Crystal; Space group; Method; Remark; ΔE_mix vs. I-42m Cu2ZnGeTe4 and I-42m Cu2ZnGeS4 [meV/atom]
ZnCu2GeTeS3; Cm, monoclinic; r²SCAN+SOC; doubtful: it includes the strain energy of another functional's geometry; 38.02
ZnCu2GeTe3S; Cm, monoclinic; r²SCAN+SOC; doubtful: it includes the strain energy of another functional's geometry; 28.19